Computed values

[r2SCAN meta-GGA] CoFeO2(OH)2 [P-1]: V/N = 7.5 A^3/atom
[HSE06 hybrid DFT] silver iodide-IV: calculated Eg (direct) = 2.38 eV; vs lab value: AgI (wurtzite, P63mc): band gap = 2.8 eV (300 K)
[DD-RSH-CAM with spin-orbit coupling] Sn2SbSe2I3 [Cmc21]: calculated band gap = 1.53 eV; vs lab value: Sn2SbSe2I3 (phase not stated): band gap = 1.22 eV
[r²SCAN+rVV10] BaSi2As2 [P4_2mc]: V/N = 24.9 A^3/atom